DFT results

Within SG4, TaTiN2 in P321 (on the lattice of TaMoN2) is found to have a density of states within about 0.4 eV of the Fermi level of 0.402 states/eV per atom.

Within PET-MAD-S 1.6 (machine-learned potential), LiTaF6 in Fm-3m is found to have a volume of 14.9 Å³ per atom.

Within DFT (r2SCAN), Mg4STe2Se in Pm is found to have a formation energy of -1.26 eV per atom.

Within PET-OMat-S (machine-learned potential), Sr2PdZn in R3m is found to have a volume of 35.7 Å³ per atom.

Pb3Sn2S4Se in R3m was studied in DFT (r2SCAN) (remark: doubtful: the gap is so narrow that the bands may be inverted), where its hole mass (harmonic mean over directions) equals 0.085 m_e.

Zn5S2Se2Te in R3m was studied in MACE-MPA-0 (machine-learned potential), where its shear modulus (Hill average) equals 24.46 GPa, its Young's modulus (Hill average) equals 63.95 GPa, its elastic constant C11 equals 88.67 GPa, its elastic constant C12 equals 41.03 GPa, its elastic constant C13 equals 32.05 GPa and its elastic constant C33 equals 110.4 GPa.

Within DFT (r2SCAN), BeSe in P42/mnm is found to have a formation energy of -0.88 eV per atom.

Within hybrid DFT (HSE06), InAlGa2P4 in Amm2 (cell parameters taken from InAlGa2As4) (remark: without LO-TO splitting) is found to have a highest zone-center phonon frequency of 360 cm⁻¹.

Within MACE-MPA-0 (machine-learned potential), Ni2AgSb in Fm-3m (cell parameters taken from Ni2CuSb) (remark: without LO-TO splitting) is found to have a highest zone-center phonon frequency of 222 cm⁻¹.

InScO2 in R-3m was studied in hybrid DFT (HSE06), where its density of states within about 0.2 eV of the Fermi level equals 0.175 states/eV per atom and its mean Fermi velocity equals 3.783 10⁵ m/s.

Sc3PtGa2Al3 in P-62m was studied in PET-OMat-S (machine-learned potential), where its lowest optical phonon at the zone centre (negative if imaginary) equals 110.8 cm⁻¹.

Within OFR2, Sc3Pd2Ni in P4/mmm is found to have a density of states within about 0.2 eV of the Fermi level of 0.598 states/eV per atom.